First-principles data

| compound | space group | system | functional | remark | result |
|---|---|---|---|---|---|
| Ir | No. 225 | uniaxial tension along [100] superimposed on a constant hydrostatic pressure of 4 GPa, other stress components relaxed, stress and strain relative to the hydrostatic state | DFT-r2SCAN | past the first instability in r2SCAN | volume change (at 27.5% tensile strain) 13.7 %; volume change (at 30% tensile strain) 15.1 %; volume change (at 32.5% tensile strain) 16.4 % |
| gaseous SiH2(OH) | - | name: dihydrido(hydroxo)silicon | ωB97M-V without VV10//ωB97X-D3(BJ) | - | dipole moment 1.31 D |
| amorphous SiO2 bearing 4.1 silicon-bound CH3 groups per square nanometer | - | surface O atom (bonded to 2 Si, and to Hf of the adsorbate; 1.5 Å below the adsorbate-free surface's top heavy atom; one of 2 alike) beside intact adsorbed HfBr4, surface coverage 0.69 nm⁻² | r2SCAN on r2SCAN+rVV10 geometries | one small patch, and a learned potential made the glass | Bader charge of O (ground state) -1.61 e; Bader charge of O (with the core hole, counting its charge) -0.93 e; range of the initial-state O 1s shifts over the like atoms (highest less lowest) 0.29 eV |
| gas-phase reaction Pt(dmp)2 → Pt(dmp) + dmp | - | dmp: 3-dimethylaminopropyl | a collision-limit estimate on CCSD(T)//PBE0-D3(BJ) | not checked against measurements | log10 of an upper bound on the high-pressure rate constant in s⁻¹ (200 °C) -24.8; log10 of an upper bound on the high-pressure rate constant in s⁻¹ (300 °C) -16.4; log10 of an upper bound on the high-pressure rate constant in s⁻¹ (400 °C) -10.6 |